Computed values

With DD-PBE0, we obtain for the nitrogen-on-oxygen substitutional defect in amorphous indium-gallium-zinc oxide (In:Ga:Zn molar ratio of 2:3:1) (at an O site originally bonded to Ga at 1.83 Å, Ga at 1.87 Å, In at 2.16 Å, Fermi level at the conduction band minimum, against ½N2 and ½O2) (remark: a learned potential made the glass; not checked against measurements, and a related check on crystals missed; a single hole may be bound too weakly; one site in one model) an E_f (q = 0) of 4.92 eV.

Calculations on B on Ga's site at the intrinsic stacking fault on (111) in GaP (F-43m) (charge 0) with r2SCAN (VASP) (remark: not checked against measurements) yield a segregation energy at the site closest to the fault plane (negative = bound) of 0.051 eV and an E_seg at the most stable site near the fault, negative for binding of -0.006 eV.

Calculations on migration of the Ni_Ta–V_Ta pair in Ta4N3 (I4/mmm) (an ordered alloy) with PBEsol on r2SCAN geometries (remark: not checked against measurements; activation energies built on it missed their lab check) yield a barrier to migration parallel to the (001) plane of 4.14 eV, an upper bound on the 3D migration barrier of 4.24 eV and a highest saddle-point energy for solute jumps, relative to the most stable solute–vacancy pair of 1.06 eV.

Calculations on L12 Al3Zr (Pm-3m) (r2SCAN structure) with r2SCAN + Boltzmann transport with a constant relaxation time (remark: this method missed its lab check on Hall coefficients for a constant mean free path) yield an ordinary Hall coefficient for ω_cτ ≪ 1 at 295 K (R_H < 0 for electrons) of -2.13 ×10⁻¹⁰ m³/C.

Calculations on an m-Hf0.5Zr0.5O2 (111) slab in vacuum (P21/c, 5 cation layers) (Hf and Zr in alternate planes, with 1 × (O added as a peroxide) on each face per 49 Å² cell) with one-shot HSE06 on r2SCAN+rVV10 orbitals and geometries (remark: not checked against measurements) yield a surface energy σ (mean of both faces, relative to the crystal and free O2 at 0 K) of 1.45 J/m², a total energy referenced to the bulk monoclinic (P21/c) crystal and isolated O2 molecules at T = 0 K of 442.6 meV per cation, an adsorption energy per O atom as peroxide, relative to the bare film and O2 (negative if favorable) of 0.470 eV and an ionisation potential shift relative to the clean slab (measured from the bulk valence band maximum, averaged over the two faces) of 0.24 eV.

With PBE0-D3(BJ)//ωB97X-D3(BJ), we obtain for dissociative electron attachment to gas-phase AlClBr2 yielding AlClBr⁻ + Br (remark: not checked against measurements) a thermodynamic threshold energy at 0 K of 1.81 eV.

With DFT (PBEsol), we obtain for BaPdSb2 (Cmcm) (r2SCAN structure, axes a < c < b) (remark: without dispersion, so weakly bound layers or chains may lie too far apart) a ⟨v_F⟩ of 6.82 ×10⁵ m/s.

With CCSD(T)//ωB97X-D3(BJ), we obtain for the gas-phase dissociative electron attachment e⁻ + AlH(OH2) → Al(OH2) + H⁻ (remark: not checked against measurements; a structure keeps a stray imaginary mode) a thermodynamic threshold energy at 0 K of 2.39 eV.

With scalar-relativistic r2SCAN, we obtain for a free pair of neutral tungsten and mercury atoms (lowest electronic state found, head-on collision, by centre-of-mass energy) (remark: not checked against measurements) a distance of closest approach r_0 at E = 300 eV of 1.019 Å, a distance of closest approach r_0 at E = 1000 eV of 0.778 Å and a distance of closest approach r_0 at E = 3000 eV of 0.588 Å.

Calculations on a Ga atom (bonded to 4 O; 3.68 Å from the defect) at an O vacancy holding one H (charge -1; as H on metal; the missing O was bonded to 2 In and 1 Zn; nearest metals In at 1.9 Å, In at 2.0 Å, In at 2.6 Å, Ga at 3.2 Å and Ga at 3.3 Å) in InGaZnO4 quenched into the amorphous state at 270 K ps⁻¹ with r2SCAN meta-GGA (remark: such values missed their lab check; a learned potential made the glass; metals trap two of the electrons, and in HSE06 such forms are almost never as stable as charge +1; includes a lasting rearrangement of the glass; the sign means little, as η is near 1) yield a gallium-71 quadrupolar coupling C_Q of 16.6 MHz and a quadrupolar asymmetry parameter η_Q of 1.

Calculations on initially clean AlN(10-10) with 2.2 adsorbed HF molecules per nm² (0.93 nm² cell) with r2SCAN+rVV10 yield a number of back bonds broken in the simulation cell of 0.0.

Calculations on the gas-phase ion-pair formation e⁻ + PGMEA → CH3OCH2CHCH3⁺ (rearranged) + OAc⁻ + e⁻ (parent molecule: 1-methoxy-2-propyl acetate) with B2GP-PLYP-D3(BJ)//ωB97X-D3(BJ) (remark: not checked against measurements) yield a thermodynamic threshold energy at 0 K of 6.50 eV.